Calculated properties

crystal  space group  functional  remark  result  measured
Ga2 Ge1 Li2 S6  Fdd2, #43  HSE06  -  calculated least direct gap 3.79 eV; calculated band gap with spin-orbit coupling 3.74 eV  band gap 3.65 eV, band gap 3.51 eV (orthorhombic, 300 K)
Cu2 S2 Te1 Zr1  C2/m, #12  HSE06  -  calculated least direct gap 0.75 eV; calculated band gap with spin-orbit coupling 0.62 eV; calculated least direct gap with spin-orbit coupling 0.72 eV  -
Ac2 Co1 O6 Sn1  C2/m, #12  r2SCAN+U  -  calculated least direct gap 3.11 eV; calculated band gap with spin-orbit coupling 3.12 eV  -
C10H8N2Se  P-1, #2  HSE06  -  calculated least direct gap 4.00 eV; calculated band gap with spin-orbit coupling 3.79 eV  -
C8H5ClN4  P-1, #2  HSE06  -  calculated least direct gap 3.89 eV; calculated band gap with spin-orbit coupling 3.89 eV  -
Ca2NI  P63/mmc  GW (G0W0@r2SCAN)  -  calculated least direct gap 3.78 eV; quasiparticle weight at valence top 0.74; quasiparticle weight at conduction bottom 0.81; calculated band gap with spin-orbit coupling 3.64 eV; calculated least direct gap with spin-orbit coupling 3.64 eV  -
Ba5 Fe4 La2 O15 Sr1  Cc, #9  HSE06  -  calculated least direct gap 3.96 eV  -
O5 Pu2 Rb2  P4/mmm, #123  HSE06  -  calculated least direct gap 2.62 eV  -
Ge1 O24 P6 Ti4  R3, #146  HSE06  -  calculated least direct gap 4.34 eV; calculated band gap with spin-orbit coupling 4.28 eV  -
Br6 Cd1 Ho1 Rb1  P-31c, #163  r2SCAN+rVV10  4f levels left out  calculated least direct gap 4.01 eV  -
TlTiWO5F  Ima2  r2SCAN  -  calculated least direct gap 3.46 eV; calculated band gap with spin-orbit coupling 3.34 eV  -
K3 Se3 Zr1  C2/m, #12  HSE06  -  calculated least direct gap 1.12 eV; calculated band gap with spin-orbit coupling 1.03 eV  -
Br1 I1 Sn1  P3m1, #156  r2SCAN+rVV10  -  calculated least direct gap 2.17 eV; calculated band gap with spin-orbit coupling 2.02 eV  -
Ag2Mo2O5(SeO3)2  C2/c  HSE06  -  calculated least direct gap 3.21 eV; calculated band gap with spin-orbit coupling 3.14 eV  -
Co1 Li2 O4 Sn1  P2/m, #10  HSE06  -  calculated least direct gap 3.44 eV; calculated band gap with spin-orbit coupling 3.44 eV  -
CsTl3Cl6  P21/c  r2SCAN+rVV10  -  calculated least direct gap 2.44 eV; calculated band gap with spin-orbit coupling 2.29 eV  -